Simulation summary

According to r2SCAN+rVV10, initially bare Si(111), with adatoms and rest atoms (2×2), after adsorbing 3.9 HBr per nm² (1.53 nm² cell) (remark: a rebuilt layer, which a real surface needn't reach) has a number of broken back bonds in the cell of 9.
At the r2SCAN+rVV10 level, initially unpassivated rhodium (111) surface with fluorine adsorbed to an areal density of 12.1 atoms/nm² (A = 0.75 nm² per surface cell) (remark: a rebuilt layer, which a real surface needn't reach; r2SCAN+rVV10's magnetism here may be an artefact) shows a number of broken back bonds in the cell of 9.
At the r2SCAN+rVV10 level, β-Si₃N₄(10-10) terminated by 4.5 NH₂ and 4.5 NH per nm², after substitution of 4.5 NH₂ per nm² by Cl (A = 1.32 nm² per surface cell) shows a number of broken back bonds in the cell of 0.